Simulation summary

Formula & Symmetry & Case & Method & Effective mass of electrons [m0] \\
\hline
CdAlGaS$_{4}$ & I-4, #82 & (110)-plane biaxial strain: -2% & rev-vdW-DF2 & 0.23 \\